Calculations on the (100) tetragonal ZrMnGe surface (I4/mmm) (11.3 Å film) with r²SCAN yield a work function of 4.1 eV.
With mBEEF, we obtain for the (100) tetragonal Ti2RuB2 surface (P4/mbm) (11.6 Å film) a work function of 3.8 eV.
With HSE06, we obtain for the (100) monoclinic Hf2Te surface (C2/m) (15.1 Å film) a work function of 4.0 eV.
Calculations on the (100) surface of AuAg5Zn6 (C2/m) (20.3 Å film) with HSE06 (remark: doubtful: the k-mesh, or the interpolation on it, may be too coarse) yield a work function of 4.6 eV.
With r²SCAN, we obtain for the (101) surface of Co5BSi2 (I4/mcm) (5.8 Å film) a work function of 4.6 eV.
With HSEsol, we obtain for the (010) surface of CoNiB (Fdd2) (4.6 Å film) (remark: doubtful) a work function of 5.3 eV.
With HSE06, we obtain for the (100) monoclinic Pd2AuAg2In2 surface (C2/m) (13.7 Å film) a work function of 4.1 eV.
Calculations on an isolated sheet of monoclinic HfTaSe2Te2 (P2/m) (1 layer) with r2SCAN+D3(BJ) yield a work function of 4.6 eV.
Calculations on the (010) orthorhombic Pd3Ge surface (Pnma) (11.6 Å film) with HISS yield a work function of 4.4 eV.
Calculations on the (110) monoclinic Pd8AuSn2 surface (C2/m) (7.8 Å film) with HSE06 yield a work function of 4.5 eV.
With TASK, we obtain for an isolated sheet of monoclinic TaSnSe4 (C2/m) (1 layer) (remark: doubtful) a work function of 5.1 eV.
With AM05, we obtain for the (010) orthorhombic CoGa2 surface (Fddd) (8.7 Å film) a work function of 4.4 eV.